First-principles data

Within DFT-r2SCAN, Y3Ni2Ag in P4/mmm is found to have a spectral width of the hyperbolic regime of 0.00 eV and an average interband dielectric loss factor ε″ over the 800–2500 nm band of 19.